We ran PBEsol+D3 on trigonal CdZnS2 in P3m1 and found that its volume per atom is 21.3 A^3/atom.